one additional H atom incorporated in an amorphous Mo₂C matrix (most favorable site in a single supercell, 1.81, 1.88 and 2.00 Å from nearby Mo atoms, zero-point energy not included) was studied in PBEsol on rescaled r²SCAN geometries (remark: not checked against measurements; a learned potential made the glass), where its solution energy per atom at the most stable site relative to H₂ gas equals -0.23 eV.